According to r2SCAN+rVV10, a (103) slab of chalcopyrite-type ZnSnP2 has a surface energy per unit area of 1.05 J/m2.
According to r2SCAN, a (10-12) slab of hexagonal CaSn3O4 [P-62c] (remark: perhaps lowered by a distortion) has a surface energy per unit area of 0.41 J/m2.
According to PBEsol, a (211) slab of tetragonal Zr4TaAl3 [I4/mcm] has a surface energy per unit area of 2.04 J/m2.
At the r2SCAN+rVV10 level, the (111) surface of Na3Os4O12 [Im-3] shows a surface energy per unit area of 1.47 J/m2.
At the r2SCAN level, a (221) slab of cubic HfRh3B [Pm-3m] shows a surface energy per unit area of 2.41 J/m2.
According to r2SCAN, the (001) surface of Zn2HfO4 [P4122] has a surface energy per unit area of 1.21 J/m2.
According to r2SCAN, a (1-11) slab of triclinic Hf15VO32 [P1] (remark: may be polar) has a surface energy per unit area of 1.54 J/m2.
At the r2SCAN level, a (105) slab of tetragonal Sc5Cu2 [I4/mmm] shows a surface energy per unit area of 1.37 J/m2.
According to r2SCAN, a (111) slab of orthorhombic Mg3Pd3Au2 [Pmmm] has a surface energy per unit area of 1.32 J/m2.
At the r2SCAN level, a (10-10) slab of rhombohedral Y3Pd2 [R-3] shows a surface energy per unit area of 1.08 J/m2.
According to PBEsol, a (100) slab of cubic MgCu4In [F-43m] has a surface energy per unit area of 1.39 J/m2.
According to r2SCAN, the (0001) surface of Zr5GaSn3 [P63/mcm] has a surface energy per unit area of 1.70 J/m2.
At the r2SCAN level, a (10-10) slab of hexagonal RuB [P-6m2] shows a surface energy per unit area of 2.75 J/m2.
According to r2SCAN+U+rVV10, a (131) slab of orthorhombic La4PtO8 [Cmmm] (remark: may be polar) has a surface energy per unit area of 1.67 J/m2.
According to PBEsol, the (211) surface of ZrCu4Ag [F-43m] has a surface energy per unit area of 1.95 J/m2.
According to r2SCAN, a (20-21) slab of hexagonal LiPd6Pb [P6_3/mmc] has a surface energy per unit area of 1.22 J/m2.
At the r2SCAN+rVV10 level, a (210) slab of monoclinic Cu2ZnSiTe2Se2 [C2] shows a surface energy per unit area of 0.55 J/m2.
According to r2SCAN+rVV10, a (11-23) slab of rhombohedral Cd3In2Se6 [R3] has a surface energy per unit area of 0.52 J/m2.
According to r2SCAN, the (21-31) surface of Ta11VN12 [R32] has a surface energy per unit area of 3.29 J/m2.
At the r2SCAN+rVV10 level, the (201) surface of Sb2Se2S [Pnma] shows a surface energy per unit area of 0.30 J/m2.
At the r2SCAN+rVV10 level, a (010) slab of orthorhombic SrZrO3 [Cmcm] shows a surface energy per unit area of 1.45 J/m2.
According to r2SCAN, a (101) slab of tetragonal AgHg2GaS4 [I-42m] has a surface energy per unit area of 0.29 J/m2.
At the r2SCAN+rVV10 level, a (001) slab of monoclinic Cu2CdGeTe3S [Cm] shows a surface energy per unit area of 0.46 J/m2.
At the r2SCAN level, the (041) surface of Zr5Rh2In4 [Pbam] shows a surface energy per unit area of 1.54 J/m2.
At the r2SCAN+rVV10 level, a (110) slab of tetragonal ZrIn [P4/mmm] shows a surface energy per unit area of 1.53 J/m2.
According to r2SCAN+rVV10, the (111) surface of PbY2Te4 [P2/m] has a surface energy per unit area of 0.41 J/m2.
According to r2SCAN, a (012) slab of monoclinic Zr2BeAs [P2_1/m] has a surface energy per unit area of 1.80 J/m2.
According to r2SCAN+rVV10, a (210) slab of orthorhombic La2ZrO5 [Pnma] has a surface energy per unit area of 0.96 J/m2.
According to r2SCAN+rVV10, a (116) slab of tetragonal Cu2SeBr [I-42d] has a surface energy per unit area of 0.47 J/m2.
At the PBEsol level, the (411) surface of Sr3Au4Al4 [I-43m] shows a surface energy per unit area of 0.99 J/m2.
At the r2SCAN level, a (100) slab of tetragonal Hg8Bi [I4/mmm] (remark: perhaps lowered by a distortion) shows a surface energy per unit area of 0.27 J/m2.
At the r2SCAN level, a (10-1) slab of triclinic Be8Cd8Ge16BiP31 [P1] (remark: may be polar) shows a surface energy per unit area of 0.88 J/m2.